Calculated properties

V_O with added N near the a-La2O3/a-SiO2 interface, 0.5 Å into the amorphous La2O3 from interface 1 by HISS (remark: one site in one model; includes a wider rearrangement of the stack; the same calculation in HSE06 missed its lab check) → E_t − E_v (+2/+1), a-La2O3 2.18 eV